Simulation summary

Within HSE06, CuRb₂P in No. 63 is found to have an average volume per atom of 29.8 A^3/atom.
Within r2SCAN, CaMgAg in Pnma is found to have an E_form of -0.27 eV/atom.
Within r2SCAN+U, CoAuF6 in I4/m is found to have a crystallographic density Dx of 4.71 g/cm^3.
Within r2SCAN, SnCo₄Zr₂Ge in No. 166 is found to have a magnetic moment of 0.50 μB per atom.
Within r2SCAN+rVV10, NiLaPO in No. 129 is found to have a crystallographic density Dx of 6.21 g/cm^3, a ΔE vs. competing phases of -37 meV per atom, a cohesive energy per atom of 6.03 eV/atom and a DOS(EF) of 0.33 per eV per atom.
Tl₂Y₃ in No. 127 was studied in r2SCAN, where its E_form equals -0.45 eV/atom.
Within r2SCAN, UThCP in No. 129 is found to have an average volume per atom of 20.8 A^3/atom.
Within PBE, Os₃Hf₂Sb₂ in No. 160 is found to have an E_form of -0.26 eV/atom.
Within r2SCAN+rVV10, GdLi₃Br₆ in No. 5 is found to have a computed min. direct gap of 3.52 eV.
Within r2SCAN+D4, Bi₅Se₂S₃I₅ in No. 8 is found to have a magnetic moment of 0.00 μB per atom.
Ba₂ZnB₂O₆ in No. 166 was studied in DD-r2SCANH with spin-orbit coupling, where its bandgap difference (lowest direct − fundamental, DD-r2SCANH) equals 0.00 eV.
Within r2SCAN+U, CrAgF₆ in No. 2 is found to have a maximum local magnetic moment of 1.57 μB and a μ0M of 0.11 T.